Compound  Theory  Shortest C–Pt bond length between adsorbate and surface [Å]  C–H bond length in the adsorbate [Å]  d(C–C) in the adsorbate [Å]  C–O bond length in the adsorbate [Å]  O–H bond length in the adsorbate [Å]
CH₃CHOH adsorbate on Pt(111)  rev-vdW-DF2  2.13  1.10  1.50  1.38  0.98